Calculated properties

With r2SCAN-D4/SMD//B3LYP-D4, we obtain for the aqueous cleavage of the Si-O bond of Si(NH2)2(OH)-OSiH3 (a cluster model of silicon oxynitride) by water (helped by NH3) (3 further explicit waters, etchant at 1 mol/L, a second alternative to the lowest path found, associative path) (remark: this method missed its lab check) a Gibbs energy barrier at 25 °C (largest rise from the reactants or any minimum reached first) of 76.5 kJ/mol.
Calculations on Mn/Cu(110) (single adatom, 3% biaxial tensile strain) with r2SCAN+rVV10 (remark: the adatom is metastable, as it's lower once it enters or rearranges the surface) yield a distance to the nearest Cu atom (at its lowest site) of 2.44 Å, a height above the clean surface's outermost atom (at its lowest site) of 1.26 Å, a Bader charge (at its lowest site) of 0.59 e and a magnitude of its Hirshfeld spin moment (at its lowest site) of 4.67 μB.
Calculations on the aqueous conversion of [VOF(OH)2(H2O)]⁻ (distorted trigonal bipyramidal, doublet) to [VOF(OH)2]⁻ (tetrahedral, doublet) (liquid water as the balancing species) with PBE0-D3(BJ)/SMD//B3LYP-D4 with no outer waters (remark: not checked against measurements) yield a standard Gibbs energy change at 25 °C of 10.4 kJ/mol.
With harmonic transition-state theory on r2SCAN+rVV10//rev-vdW-DF2, we obtain for the reaction MoOCl3* → MoCl3* + O* on Mo(110) precovered with 10.7 O per nm² (1.12 nm² cell) (remark: the same calculation in rev-vdW-DF2 missed its lab check on clean surfaces' barriers; the layer rearranges into a higher form than its reference, and a lower one may exist; an adsorbed state may be short-lived; it may split as it lands; a ligand has nearly left the adsorbed molecule; the layer has a lower arrangement that the search missed; the barrier may be far too high, as the path may not begin at the reactant's lowest pose; only an estimate, as no saddle converged; may be too fast, as any rise to the separated fragments isn't counted) a log10 of the forward rate constant in s⁻¹ (200 °C) of -6.6, a log10 of the forward rate constant in s⁻¹ (300 °C) of -3.2 and a log10 of the forward rate constant in s⁻¹ (400 °C) of -0.8.
With r2SCAN, we obtain for Mn diffusion along the coincidence interface of Cu(111) with N-terminated wurtzite AlN(000-1) (matched at 13:9 surface cells, rotated by 13.9°, AlN strained by -2.2% and -2.2%) (remark: this method missed its lab check; an idealized interface; the cell's two interfaces act on each other across the thin layer) an energy of the substitutional Mn above the most stable state of Mn there of 0.00 eV and an energy of the pair of substitutional Mn and a vacancy on Cu sites above the most stable state of Mn there of 0.44 eV.
With PBEsol on r2SCAN+rVV10 geometries, we obtain for an isolated slab with 6 metal-atom layers built from bulk ferroelectric Pca21 Hf$_{0.5}$Zr$_{0.5}$O$_2$ in the (001) orientation (polar axis c, Hf and Zr in alternate planes, 1×2 cell, with 2 × (OH⁻ added on the positive face and H⁺ added on the negative face), doped with 1 Ta for Hf and 1 N for O per 53 Å² cell, dopants in the middle layers) (remark: not checked against measurements; sensitive to the arrangement of H; its sign can depend on which middle layer the dopants took) a change on doping in the vacuum-level step (polarization's positive face minus polarization's negative face) of -0.05 eV.
Calculations on a complex of Al incorporated on the Zr sublattice and an O-site vacancy in monoclinic zirconium(IV) oxide (charge +2, spin 1/2, on the O site with 3 Zr at a mean 2.09 Å, about C1 symmetry, nucleus: Al with 5 O at 1.85 to 1.91 Å, part of the defect, 1.86 Å from the atom with the most spin) with r2SCAN on HSE06 geometries (remark: the isotropic part lacks core polarization) yield an isotropic ²⁷Al hyperfine coupling a of -27.6 MHz and an axial ²⁷Al hyperfine coupling b (A∥ = a + 2b) of 1.07 MHz.
Calculations on the reaction SiH4(g) → SiH3* + H* (dissociative adsorption; SiH3 goes to the Ga atom and H to the Sb atom) at two bonded surface atoms (bare Ga and bare Sb) on clean GaSb(110) surface (1.58 nm² slab cell) with r2SCAN+rVV10 (remark: not checked against measurements) yield an adsorption energy before reaction (negative if bound) of -0.33 eV, a reaction energy (from the separated reactants to the product) of 0.19 eV and a reaction energy (from the separated reactants to the product, at the best site found) of -0.48 eV.
With RPBE//rev-vdW-DF2, we obtain for the reaction 82/5 CuAl(s) + Cu(dmap)2(g) → 29/15 Cu9Al4(s) + 2/3 Al2O3(s) + 4/3 Al4C3(s) + 2 AlN(s) + 6 CH4(g) (dmap: 1-dimethylamino-2-propoxide) (remark: this method missed its lab check, putting depositions too far uphill) an electronic reaction energy of -14.76 eV, a reaction free energy with each gas at 1 bar (200 °C) of -18.30 eV, a reaction free energy with each gas at 1 bar (300 °C) of -18.89 eV and a reaction free energy with each gas at 1 bar (400 °C) of -19.49 eV.
Calculations on Mg on In's site next to a vacancy of P in zinc-blende InP (F-43m) (charge +1, spin 1/2, about C3v symmetry, nucleus: P with 4 In at 2.52 to 2.59 Å, 2.52 Å from the atom with the most spin, mean of 6 alike) with HSE06 (remark: this charge is never the stable one) yield a net spin on the atom (in its Voronoi cell) of 0.017 electrons, a net s spin on the atom (in its PAW sphere) of 0.001 electrons, a net p spin on the atom (in its PAW sphere) of 0.007 electrons and a net d spin on the atom (in its PAW sphere) of 0.001 electrons.
With r2SCAN, we obtain for Zn on Hf's site near the interface of amorphous HfO2 on amorphous InGaZn4O7 (2.5 Å into the amorphous HfO2 from interface 1, at a site bonded to 7 O, Fermi level at the VBM of amorphous InGaZn4O7, against hcp Zn and hcp Hf) (remark: one site in one model; not converged with the cell's size; not checked against measurements) a formation energy (charge +2) of 7.77 eV.
With r2SCAN+rVV10 with spin–orbit coupling, we obtain for Hf on B's site in free-standing monolayer h-BN (remark: depends on the cell's size; the electrons may not be bound; such values missed their lab check) a transition level above valence band (0/-1) of 5.28 eV and a transition level relative to the vacuum level (0/-1) of -0.76 eV.
Calculations on a near-interface Ge DB (three O back bonds) in nitrided GeO$_2$ on Ge(001) (5.1 Å into the amorphous GeO2 from interface 1, total charge 0, reaction: Ge• + H2O → Ge-OH + H) with RPBE (remark: one path at one site in one model; the released atom ends up bonded, not free; not checked against measurements) yield a forward barrier of 1.74 eV, a reverse barrier of 1.40 eV and a reaction energy (final less initial state) of 0.34 eV.
Calculations on Cd incorporated on the Ti sublattice in cubic perovskite strontium titanium trioxide with DD-RSH-CAM yield a transition level above valence band (+1/0) of 0.91 eV, a transition level below conduction band (+1/0) of 3.36 eV, a transition level above valence band (0/-2) of 1.33 eV and a transition level below conduction band (0/-2) of 2.93 eV.
Calculations on the SiF$_3$-NHSiH$_3$ + H2O reaction in aqueous solution (Si–N cleavage, silicon nitride cluster model) (associative reaction in pure water with 4 more waters included explicitly) with PBE0-D3(BJ)/SMD//B3LYP-D4 (remark: this method missed its lab check; the change with temperature is unreliable; rough, as its top isn't a saddle; ωB97M-V's Si-N barriers are far below those from measured etch rates) yield a log10 of the Eyring rate per bond in s⁻¹ (80 °C, in pure water) of 7.4 and a log10 of the Eyring rate per bond in s⁻¹ (160 °C, in pure water) of 6.9.
With r2SCAN, we obtain for S_Si near the SiO$_2$/Si(001) interface (4.0 Å from interface 1 on the Si side) (remark: one site in one model; one charge is only metastable; the same calculation in HSE06 missed its lab check) a transition level above valence band of Si (+2/+1) of -0.12 eV.
Calculations on vacancy-mediated migration of Zr in Al$_3$Ni$_2$ (No. 164) (substituting for Ni, as a complex with a vacant Ni site) with optB86b-vdW on r2SCAN geometries (remark: the same calculation in r2SCAN missed its lab check; an upper bound) yield an activation energy of diffusion at a fixed vacancy concentration of 1.81 eV.
With PBEsol on HSE06 geometries, we obtain for Ni on La's site in hexagonal La2O3 (P-3m1) (charge +1, spin 2, about Cs symmetry, nucleus: La with 7 O at 2.35 to 2.79 Å, 3.93 Å from the atom with the most spin, mean of 2 alike) (remark: hardly checked against measurements for such a metal; a lower, rearranged state exists; the isotropic part lacks core polarization) an isotropic ¹³⁹La hyperfine coupling a of 5.60 MHz and an axial ¹³⁹La hyperfine coupling b (A∥ = a + 2b) of 1.51 MHz.
With r2SCAN+rVV10 on r2SCAN geometries, we obtain for an extra Ir atom in amorphous Ta2O5 (charge 0, mean over cells) (remark: not checked against measurements; a learned potential made the glass) a barrier to migrate 10 Å from its lowest site of 1.51 eV.
With r2SCAN molecular dynamics, we obtain for the recoil ejection of SO2 from the surface of monolayer of MoS2, then modified (S replaced by 2 O: 5.7 per nm²) (single trajectory, recoil energy 1.678 eV, whole SO$_2$ group kicked along the outward surface normal, 2 S–O bonds to the surface, group's S atom 0.71 Å below the topmost atom, 1.40 nm² cell, 0 K) (remark: may be off, as the trajectory didn't conserve energy well) an angle of its flight from the normal (as the SO3 comes clear) of 14 degrees, a kinetic energy of its lateral motion (as the SO3 comes clear) of 0.01 eV, a kinetic energy of its rotation and vibration (as the SO3 comes clear) of 0.26 eV, a kinetic energy of the slab (as the SO3 comes clear) of 0.75 eV and a largest displacement in the slab (as the SO3 comes clear) of 0.96 Å.
With LAK on r2SCAN geometries, we obtain for an O atom (bonded to 3 Ga at 1.88 to 1.91 Å) in amorphous InGaO_x (In/Ga = 1/5) (quenched, defect-free, sample ID 8) (remark: such values missed their lab check; a learned potential made the glass) a quadrupole coupling C_Q of ¹⁷O of 5.33 MHz.
With rev-vdW-DF2, we obtain for an ordered monolayer of the carboxylic acid C7H5F9O2 (R-COOH → RCOO* + ½ H2, R = 1H,1H,2H,2H-perfluorohexyl) on bare Al(111) (3.63 molecules per nm², 1 per cell) (remark: this kind of calculation missed its lab check; such tilts were far too large) a tilt of the tails from the surface normal of 39 degrees.
Calculations on C on Si's site next to Zr on Si's site in alpha-quartz SiO2 (P3221) (charge +1, spin 1/2, about C1 symmetry, nucleus: Zr with 4 O at 1.90 to 2.07 Å, part of the defect, 2.98 Å from the atom with the most spin) with HSE06 yield a quadrupole coupling eQVzz/h of ⁹¹Zr of 30.9 MHz, a field-gradient asymmetry η of 0.31 and a net spin on the atom (in its Voronoi cell) of -0.001 electrons.
With LAK on r2SCAN geometries, we obtain for an In atom (bonded to 5 O at 2.08 to 2.29 Å) in amorphous In-Ga-Zn oxide (In:Ga:Zn = 1:4:1) (defect-free, quenched sample 5) (remark: such values missed their lab check, which had only other elements; a learned potential made the glass) a quadrupole coupling C_Q of ¹¹⁵In of -264 MHz.